When the (110) RuSbP surface in Pmn2_1 (10.6 Å thick) is calculated with HSEsol, the work function is 4.74 eV.